wurtzite AlN (space group P63mc), Re on Al's site, charge -1, spin 5/2, about C3v symmetry, nucleus: Al with 4 N at 1.85 to 1.90 Å, 3.02 Å from the atom with the most spin, mean of 9 alike
functional: r2SCAN on HSE06 geometries
²⁷Al quadrupolar coupling constant: -3.68 MHz
spin-up minus spin-down electron count in the atom's Voronoi cell: 0.042 electrons